Calculated properties

compound, system, functional, remark, result
reaction Al(dmap)* → Al* + dmap* on Al/Cu-terminated η2-CuAl(001) (axes b < c < a), dmap: 1-dimethylamino-2-propoxide, optB88-vdW//rev-vdW-DF2, this method puts whole depositions too far uphill, ΔE_rxn (species adsorbed separately) 0.20 eV
"H atom transfer from adsorbed CHCHCH to the Al-terminated NiAl(100) surface, leaving CHCHC*", -, rev-vdW-DF2, not checked against measurements, ΔE_rxn (species adsorbed separately) 1.02 eV
α-cristobalite SiO2(101) with a single-silanol surface concentration of 4.9 × 10¹⁴ cm⁻², "reaction O-SiH(NMe2)2* + OH → O-SiH(NMe2)(NMeCH2)* + H2O (hydrogen abstraction by a radical; following O-H* + SiH(NMe2)3 → O-SiH(NMe2)2* + HNMe2; the grafted Si is bonded to one O of the surface), 1.63 nm² cell", HSE06-D3(BJ)//r2SCAN+rVV10, not checked against measurements, E(separated products) − E(separated reactants) -1.10 eV; E(adsorbed products before desorption) − E(separated reactants) -1.85 eV; desorption energy of the gaseous byproduct 0.74 eV
H-H bond scission in adsorbed H2 to give 2 H* on Mo(321) precovered by 10.8 O nm⁻², 1.11 nm² cell, r2SCAN+rVV10//rev-vdW-DF2, not checked against measurements, ΔE_rxn (species adsorbed separately) -1.11 eV
"elementary step N2O* ⟶ NO* + N* on a Ru(0001) surface precovered with 2,4-dimethylpentadienyl (C7H11) at 1.3 nm⁻²", "1.59 nm² cell, dmpd: 2,4-dimethylpentadienyl", rev-vdW-DF2, not checked against measurements, ΔE_rxn (species adsorbed separately) -2.11 eV
"HCOOH* → COOH* + H* on Ir(111) with 2.5 nm⁻² of preadsorbed N,N'-dimethylacetamidinate", "1.61 nm² cell, Me-amd: N,N'-dimethylacetamidinate", RPBE//rev-vdW-DF2, not checked against measurements, ΔE_rxn (species adsorbed separately) 0.13 eV
Hf(HBr)(NH)Br2* formation from Hf(NH2)Br3* on Hf/N-terminated HfN(100), -, r2SCAN+rVV10//rev-vdW-DF2, this method puts whole depositions too far uphill, ΔE_rxn (species adsorbed separately) 3.01 eV
reaction TiCp2* → Ti(Cp)* + (Cp)* on Si-terminated TiSi(210) (axes b < c < a), -, RPBE//rev-vdW-DF2, this method puts whole depositions too far uphill; the surface itself rearranges, ΔE_rxn (species adsorbed separately) -0.49 eV
SnF4(001) surface, "ligand transfer F* + BCl3 → Cl* + BFCl2, which hands Cl to a top Sn atom (originally bonded to 6 F; already with 2 Cl in place of as many F), 1.65 nm² cell", rev-vdW-DF2//r2SCAN+rVV10, not checked against measurements; the product has a lower form, "E_rxn, isolated reactants to isolated products -0.25 eV"
elementary reaction Ti(CH3)Cl3(ads) + SiH3(ads) → Ti(CH3)Cl2(ads) + SiH3Cl(ads) on the Si/Ti-terminated (131) surface of C54-TiSi2 in the a < b < c setting, -, r2SCAN+rVV10//rev-vdW-DF2, this method puts whole depositions too far uphill, ΔE_rxn (species adsorbed separately) 0.25 eV
reaction (Cp)* → CHCHCHCHCH* on Al/Ru-terminated RuAl(110), -, RPBE//rev-vdW-DF2, not checked against measurements, ΔE_rxn (species adsorbed separately) 0.42 eV
amorphous phase of CaMgSi2O6, "reaction Mg-O + HF → Mg-F + H-O of one molecule with one Mg-O bond, at one 1.92 Å bond picked as typical, with the attacked Mg bonded to 4 O, and the leaving O to 1 Si, 1 Mg and 1 Ca at angles of 128° and 133° to the bond", r2SCAN on r2SCAN+rVV10 geometries, the same calculation in r2SCAN+rVV10 missed its lab check on reaction energies; a learned potential made the glass; other bonds change too; the search is unsure in glasses with a metal; the molecule falls apart with no barrier; the attacked bond doesn't fully break, "net reaction energy E_rxn (reference: molecule in vacuum and empty glass matrix, negative values favorable) -0.28 eV"
amorphous phase of Al3O3N, "reaction Al-N + NH3 → Al-NH2 + H-N of one molecule with one Al-N bond, at one 1.88 Å bond picked for a low transition state and for a low product, with the attacked Al bonded to 4 O and 1 N, and the leaving N to 4 Al at angles of 89°, 109° and 110° to the bond", r2SCAN on r2SCAN+rVV10 geometries, the same calculation in r2SCAN+rVV10 missed its lab check on reaction energies; a learned potential made the glass; other bonds change too; the search is unsure in glasses with a metal; the attacked bond doesn't fully break, "net reaction energy E_rxn (reference: molecule in vacuum and empty glass matrix, negative values favorable) -0.71 eV"
"F atom transfer from adsorbed AlF3 to the Al-terminated Ni2Al3(10-11) surface, leaving AlF2*", -, rev-vdW-DF2, this method puts whole depositions too far uphill, ΔE_rxn (species adsorbed separately) 0.38 eV
β-Si3N4(0001) slab with 6.0 NH2 and 6.0 NH surface sites per nm², "reaction N-H* + N-Ta(NH2)4* → (N)2Ta(NH2)3* + NH3 (condensation; following N-H* + TaCl5 → N-TaCl4* + HCl and then N-TaCl4* + NH3 → N-TaCl3(NH2)* + HCl and then N-TaCl3(NH2)* + NH3 → N-TaCl2(NH2)2* + HCl and then N-TaCl2(NH2)2* + NH3 → N-TaCl(NH2)3* + HCl and then N-TaCl(NH2)3* + NH3 → N-Ta(NH2)4* + HCl; the grafted Ta is bonded to one NH of the surface), 1.50 nm² cell", r2SCAN+rVV10, not checked against measurements; may be largely strain, "reaction energy ΔE with the products at infinite separation 0.77 eV; ΔE_rxn to the adsorbed products, prior to product desorption 0.51 eV; desorption energy of the gaseous byproduct 0.26 eV"
"CH2CHCH* → CHCHCH* + H*, Al/Cu-terminated θ-CuAl2(101)", -, optB88-vdW//rev-vdW-DF2, not checked against measurements; the surface itself rearranges, ΔE_rxn (species adsorbed separately) 0.27 eV
GaF3(01-12) at its fivefold site, "ligand transfer F* + NbCl5 → Cl* + NbFCl4, which hands Cl to a top Ga atom (originally bonded to 5 F), 2.01 nm² cell", ωB97M-V//r2SCAN+rVV10, not checked against measurements; the ligand ends on another atom, energy change from the most tightly bound state found to the separated products 1.89 eV
borophosphosilicate glass with three B and two P to 14 Si (modelled as Si28B6P4O75), "reaction B-O + H2S → B-SH + H-O of one molecule with one B-O bond, at one 1.38 Å bond picked as typical, with the attacked B bonded to 3 O, and the leaving O to 1 B and 1 P at an angle of 142° to the bond", r2SCAN+rVV10, this method missed its lab check on reaction energies; the glass is a bond-switching model, "net reaction energy E_rxn (reference: molecule in vacuum and empty glass matrix, negative values favorable) 0.83 eV"
reaction cyclo[CCHCHCHCH]* → CHCHCHCHC* on Si-terminated HfSi(210) (axes b < c < a), -, r2SCAN+rVV10//rev-vdW-DF2, not checked against measurements, ΔE_rxn (species adsorbed separately) 0.29 eV
(2×1)-reconstructed Si0.5Ge0.5(100) surface with each dimer atom terminated by one fluorine atom, "etch step (*Ge)(*Si)SiF2 + H(g) → (*Ge)SiHF2 + *Si• (H• breaking the Si-Si back bond; once the site has reacted with 1 F2), at a site with one Si that starts bonded to F at 1.59, F at 1.59, Si at 2.34 and Ge at 2.38 Å, whose 2.34 Å bond breaks, 1.22 nm² cell", RPBE//r2SCAN+rVV10, not checked against measurements; one random arrangement of the alloy, relative energy of the product (separated reactants = 0) -1.32 eV
amorphous phase of Ga2O3, "reaction Ga-O + NH3 → Ga-NH2 + H-O of one molecule with one Ga-O bond, at one 1.88 Å bond picked as typical, with the attacked Ga bonded to 4 O, and the leaving O to 3 Ga at angles of 123° and 136° to the bond", rev-vdW-DF2 on r2SCAN+rVV10 geometries, the same calculation in r2SCAN+rVV10 missed its lab check on reaction energies; a learned potential made the glass; other bonds change too; the search is unsure in glasses with a metal; the attacked bond doesn't fully break, "net reaction energy E_rxn (reference: molecule in vacuum and empty glass matrix, negative values favorable) 0.63 eV"
SiH2Br2(ads) → SiH2Br(ads) + Br(ads) on tetragonal MoSi2(110) (Mo/Si termination), -, optB88-vdW//rev-vdW-DF2, not checked against measurements, ΔE_rxn (species adsorbed separately) -0.25 eV
Rh(211) surface step O3(a) → O2(a) + O(a) (1.7 MeCp/nm² preadsorbed), 1.78 nm² cell, RPBE//rev-vdW-DF2, not checked against measurements; an adsorbed state may be short-lived; it may split as it lands; the layer rearranges into a lower form than its reference; the layer has a lower arrangement that the search missed, ΔE_rxn (species adsorbed separately) -2.52 eV
bare WO3(001) slab of the monoclinic polymorph, "reaction N2H4 → NHNH2* + H* (dissociative adsorption), 1.08 nm² cell", HSE06-D3(BJ)//r2SCAN+rVV10, "not checked against measurements; a structure isn't fully relaxed; charge probably enters the slab's conduction band, so it's sensitive to the k-mesh and method; its electronic state is in doubt", "energy of reaction from isolated reactants to product, at the best site identified -0.70 eV"
amorphous phase of La2O3, "reaction La-O + H2 → La-H + H-O of one molecule with one La-O bond, at one 2.31 Å bond picked as typical, with the attacked La bonded to 5 O, and the leaving O to 4 La at angles of 98°, 103° and 124° to the bond", PBE0-D3(BJ) on r2SCAN+rVV10 geometries, the same calculation in r2SCAN+rVV10 missed its lab check on reaction energies; a learned potential made the glass; other bonds change too; the search is unsure in glasses with a metal; the attacked bond doesn't fully break, "net reaction energy E_rxn (reference: molecule in vacuum and empty glass matrix, negative values favorable) 0.07 eV"
Si(110) covered by 1 ML F (one per top Si atom), "etch step (*Si)(*SiF)SiF2 + Cl(g) → (*Si)SiClF2 + *SiF• (Cl• breaking the Si-Si chain bond; once the site has reacted with 1 F2), 1.25 nm² cell", r2SCAN+rVV10, not checked against measurements; without the halogen atom's spin-orbit coupling, "energy of reaction, separated reactants to product -1.88 eV"
conversion of Al(CH3CH(CH2)CH3)2 and TiI4 into Al(CH3CH(CH2)CH3)2I and TiI3 (all adsorbed) on the aluminum-terminated (110) face of Al3Ti, -, optB88-vdW//rev-vdW-DF2, this method puts whole depositions too far uphill, ΔE_rxn (species adsorbed separately) 0.10 eV
reaction SiH2Cl2* → SiH2Cl* + Cl* on Si-terminated IrSi(011) (axes b < a < c) precovered with 2.5 CH2CHCH2 per nm², 1.57 nm² cell, RPBE//rev-vdW-DF2, not checked against measurements, ΔE_rxn (species adsorbed separately) -0.92 eV
pristine α-MoO3(010), "ligand transfer O* + PF5 → O-PF4* + F*, which hands F to a top Mo atom (originally bonded to 6 O), 1.29 nm² cell", ωB97M-V//r2SCAN+rVV10, not checked against measurements; the ligand ends on another atom; the slab may be too thin, "energy of reaction, separated reactants to product 0.61 eV"
reaction CH* → C* + H* on Sc/Si-terminated ScSi(010) (axes c < a < b), -, optB88-vdW//rev-vdW-DF2, not checked against measurements, ΔE_rxn (species adsorbed separately) 0.50 eV
"GaN(0001), with three F for every four top Ga atoms", "ligand transfer F* + SiCl4 → Cl* + SiFCl3, which hands Cl to a top Ga atom (originally bonded to 3 N and 3 F), 1.40 nm² cell", r2SCAN+rVV10, not checked against measurements; other bonds change too; the polar slab has an unscreened field, "E_rxn, isolated reactants to isolated products -0.83 eV; energy of reaction from the isolated reactants to the adsorbed products, without desorption -1.81 eV; desorption energy of the product molecule 0.98 eV"
adsorbate-free MgO(100), "ligand transfer O* + SiF4 → O-SiF3* + F*, which hands F to a top Mg atom (originally bonded to 5 O), 1.41 nm² cell", RPBE//r2SCAN+rVV10, not checked against measurements; includes a rearrangement of the surface, "energy of reaction, separated reactants to product 0.76 eV"